First-principles data

crystal; symmetry; case; theory; atomic volume [Å³ per atom]
K5AgO2Se; P4/mmm; uniaxially strained by -1% along [001]; DFT (r2SCAN); 28.2